amorphous phase of In-Ga-Zn-O with 4:2:3 cation stoichiometry, In atom (bonded to 6 O; 2.78 Å from the defect) at interstitial H (charge -1; as a hydroxyl; nearest metals In at 2.6 Å, In at 2.7 Å, In at 2.8 Å, In at 2.8 Å and Zn at 3.1 Å) | r²SCAN (remark: such values missed their lab check, which had only other elements; a learned potential made the glass; it may ionize in a larger cell; metals trap two of the electrons, and in HSE06 such forms are almost never as stable as charge +1; includes a lasting rearrangement of the glass) | C_Q(¹¹⁵In): 144 MHz | ηQ: 0.61
(100)-oriented silicon with 10.2 × 10¹⁴ chlorine atoms/cm² added to its bare p(2×2) asymmetric-dimer surface, one impact of a neutral 25 eV Ar atom, incident along the normal, aimed at a point 0.1 Å from the highest atom, which is Cl, on a line that passes 0.10 Å from Cl 1.0 Å above the top and 1.68 Å from Si at the top, slab at 0 K | r2SCAN molecular dynamics (remark: not checked against measurements; one trajectory, not a mean) | kinetic energy of the scattered Ar: 0.10 eV | retained energy fraction of reflected Ar: 0.4 % | exit angle of the scattered Ar from the surface normal: 70 degrees | scattering angle of reflected Ar relative to the incident direction: 110 degrees
reaction Me-amd* → CH3CNCH3* + CH3N* on Al-terminated θ-CuAl2(001), Me-amd: N,N'-dimethylacetamidinate | RPBE//rev-vdW-DF2 | reaction barrier measured from the adsorbed reactant: 0.72 eV
bare Mo(110), reaction MoO2Cl2 → MoO2Cl* + Cl* at a full inhibitor layer of HCOOH (bound by HCOOH → CHO2* + ½ H2; 7.2 per nm²), less one molecule per cell,, 1.54 nm² cell, gas at 10 Pa | transition-state theory on r2SCAN+rVV10 (remark: not checked against measurements; with estimated vibrations) | Arrhenius activation energy of the reaction from the adsorbed state at 400 °C: 0.92 eV | log10 of the pre-exponential factor for the reaction from the adsorbed state in s⁻¹ at 400 °C: 13.2 | log10 of the surface reaction rate constant relative to the adsorbed state, k in s⁻¹, T = 400 °C: 6.4 | log10 of the reverse rate constant in s⁻¹ at 400 °C: 12.6 | log10(r_fwd / s⁻¹) per site at 400 °C, reverse reaction neglected: 4.2
TaF2 adsorbed on Si-terminated TaSi2(10-12) | r2SCAN+rVV10//rev-vdW-DF2 (remark: the same calculation in rev-vdW-DF2 missed its lab check) | formation energy E_f with respect to solid tantalum and gaseous HF and H₂: -2.98 eV
gas-phase reaction Al(CH3)3 + SiH(OSiH3)3 → Al(Si(OSiH3)3)(CH3)2 + CH4, second reactant: a molecular model of a hydride; surface modeled: silica | ωB97X-D3(BJ) | bond length r(Al–C) (reactant 1, reacting bond): 1.96 Å | Mayer bond order of the reacting Al-C bond in the first reactant: 1.05 | q(Al) (Hirshfeld, reactant 1): 0.59 e | length of the reacting H–Si bond in the second reactant: 1.47 Å | Mayer bond order of the reacting H-Si bond in the second reactant: 0.97
InN (space group P6₃mc, No. 186), Ge_In at the (0001) I2 stacking fault, q = +1 | r²SCAN (remark: not checked against measurements) | dopant segregation energy at the site closest to the fault plane, taken from the side of the polar fault with the lower dopant energy, negative values meaning segregation is favored: 0.124 eV | dopant segregation energy at the most favorable site near the fault, taken from the side of the polar fault with the lower dopant energy, negative values meaning segregation is favored: -0.001 eV
monoclinic ZrO₂ (space group P2₁/c, No. 14), Si_{Zr}–Hᵢ center, charge +1, C1 symmetry, local vibrational mode: the 4th highest of 6, mainly a stretch of O-Si | r²SCAN | modal KE fraction (O neighbour, 1.64 Å from defect Si): 0.56 | proportion of the vibrational mode's kinetic energy localised on the silicon of the defect: 0.21 | modal KE fraction (O neighbour, 1.62 Å from defect Si): 0.14 | modal KE fraction (O neighbour, 1.69 Å from defect Si): 0.04
amorphous WO₃ slab with a surface OH density of 4.1 per nm², modeling the native oxide on tungsten, reaction O-H* + HfCl4 → O-HfCl3* + HCl, lateral cell area: 1.46 nm² | optB88-vdW//r2SCAN+rVV10 (remark: not checked against measurements; one patch of a glass that a learned potential made) | reaction energy to the adsorbed products, relative to the separated reactants: -1.01 eV | reaction energy between isolated reactants and isolated products: -0.75 eV | gaseous product desorption energy: 0.26 eV
the gas-phase dissociative ionization e⁻ + WF5(OtBu) → WF4(OtBu)⁺ (as loosely held pieces) + F + 2 e⁻ | B2GP-PLYP-D3(BJ)//ωB97X-D3(BJ) (remark: not checked against measurements) | thermochemical threshold at 0 K: 11.95 eV
CoSi₂, (553)-oriented surface, fluorite structure, unreconstructed, stoichiometric, vicinal to (111), terraces terminated by a complete Si-Co-Si trilayer, most stable edge termination in PBEsol at mid-range chemical potentials, lowest-coordinated atom 6-fold Co | r2SCAN+rVV10 on rescaled PBEsol geometries (remark: not checked against measurements) | work function Φ: 5.16 eV
4H-SiC (space group P63mc), interstitial Na | DD-RSH-CAM | d_min(Na–C), q = +1: 2.08 Å